Computed values

hydrolysis of SiF3–OSi(OSiH3)3 (a cluster mimicking SiO2) at the Si–O bond promoted by H3PO4(aq), associative attack at 1 molar etchant, with 3 more water molecules included explicitly | PBE0-D3(BJ)/SMD//B3LYP-D4 (remark: this method missed its lab check; a structure keeps a stray imaginary mode) | Gibbs energy of the third reaction intermediate (adduct) minus the summed Gibbs energies of the individual reactants at 25 °C 30.1 kJ mol⁻¹
reaction Mo(N(CH3)2)2N* → Mo(N(CH3)2)2* + N* on Mo/N-terminated β-Mo2N(001) | RPBE//rev-vdW-DF2 (remark: this method puts whole depositions too far uphill) | ΔE of reaction with adsorbates at infinite separation 0.35 eV